Simulation summary

| Compound | Symmetry | Functional | E_f [eV atom⁻¹] |
|---|---|---|---|
| lithium metagallate | No. 156 | SevenNet-0 (machine-learned potential) | -1.88 |
| ZrHfH4 | No. 166 | PET-MAD-S 1.6 (machine-learned potential) | -0.56 |
| HgCdS2 | No. 31 | PW91 | -0.52 |
| PbNbS2 | No. 194 | PET-OMAD-S (machine-learned potential) | -0.98 |